monoclinic C$_{5}$H$_{7}$N$_{3}$O$_{3}$ [No. 14]; r2SCAN+D3(BJ); b-axis lattice constant: 15.20 Å; unit-cell parameter c: 11.04 Å; D$_{calc}$: 1.595 g cm⁻³; average distance from each atom to its closest neighbor: 1.179 Å; cell angle beta (conventional cell): 100.3 degrees; distance from hydrogen to the closest atom in its first coordination shell: 1.079 Å
orthorhombic ZrMnNi$_{2}$ [No. 47]; SevenNet-l3i5 (machine-learned potential) (remark: not the ground state); compression modulus: 176 GPa
tetragonal RbMg$_{4}$PAs$_{2}$ [No. 123], lattice parameters set to CsMg$_{4}$PAs$_{2}$ values; PBEsol; compression modulus: 25 GPa
Xe [Fm-3m]; HISS; calculated energy gap: 7.86 eV [expt.: Xe (solid, Fm-3m): band gap = 9.32 eV (4.2 K, exciton absorption series limit)]
hexagonal Li$_{2}$NbVS$_{4}$ [No. 187], lattice parameters set to Li$_{2}$NbVSe$_{4}$ values; PBEsol; isotropic shear modulus μ (Hill approximation): 37.07 GPa; Hill Young's modulus E$_{H}$: 86.49 GPa; elastic tensor component C$_{11}$: 130.3 GPa; elastic tensor component C$_{12}$: 25.03 GPa; elastic tensor component C$_{13}$: 3.97 GPa; elastic tensor component C$_{33}$: 79.82 GPa
Ge3Si2C3 [Fmm2]; LDA (remark: doubtful: it includes the strain energy of another functional's geometry); E$_{form}$: 0.32 eV/atom
hexagonal WAu$_{5}$ [No. 189], (0001) biaxial strain, ε = +2.4%; MN12-L; 589 nm reflectivity: 48.23 %; refractive index at a wavelength of 589 nm: 3.871; extinction coefficient k at 589 nm: 2.487; refractive index at a wavelength of 193 nm: 1.278; extinction coefficient k at 193 nm: 2.010
tetragonal Pt$_{4}$Ag$_{3}$Sn [No. 139]; r2SCAN; cell parameter a: 4.140 Å; unit-cell parameter c: 15.41 Å; D$_{calc}$: 15.38 g cm⁻³; average distance from each atom to its closest neighbor: 2.811 Å; distance from silver to the closest atom in its first coordination shell: 2.798 Å; maximum distance from Ag to its first-shell neighbors: 2.927 Å